* reconstructed variant of F-bearing amorphous Al$_2$O$_3$, recoil ejection of AlF2 from the surface, outward-normal kick to the whole AlF$_2$ group incl. shared ligands, 4 Al-O and 2 F-Al bonds to the surface, Al 2.99 Å below the highest atom, 1.11 nm² cell, 0 K, one trajectory, 22.45 eV recoil: r2SCAN molecular dynamics (remark: a learned potential made the glass) ΔE$_{pot}$(t = 6.69 fs) 2.02 eV, ΔE$_{pot}$(t = 13.68 fs) 4.96 eV, ΔE$_{pot}$(t = 20.86 fs) 6.76 eV, ΔE$_{pot}$(t = 29.38 fs) 8.05 eV, ΔE$_{pot}$(t = 37.49 fs) 9.06 eV, ΔE$_{pot}$(t = 47.6 fs) 10.02 eV
* near-interface O interstitial in HfO$_2$/Si(001), 6.5 Å into the amorphous HfO2 from interface 1, the upper (001) face of Si against HfO2, bonded to 3 Hf + 1 O at charge 0, bonded to 3 Hf at charge -2, Fermi level at the VBM of Si, against O2 molecules: HISS (remark: one site in one model; not checked against measurements) E$_{form}$(q = 0) 1.10 eV
* SiH(CH$_3$)$_3$* → Si(CH$_3$)$_3$* + H* on Mo(110) precovered with 4.5 N(CH$_3$)$_2$/nm², simulation cell of 1.12 nm² in the surface plane: r2SCAN+rVV10//rev-vdW-DF2 (remark: the same calculation in rev-vdW-DF2 missed its lab check on clean surfaces' barriers; the layer rearranges into a higher form than its reference, and a lower one may exist) energy barrier for the surface reaction from the adsorbed initial state 1.17 eV, transition-state energy relative to the gas-phase reactant 0.80 eV
* benzotriazole adsorbed on bare monoclinic HfO2(-111), undissociated, 0.76 molecules/nm²: r2SCAN+rVV10 (remark: at best metastable, as a reacted form is lower in r2SCAN+rVV10) E$_{slab}$+ads − E$_{slab}$ − E$_{ads}$,free -1.82 eV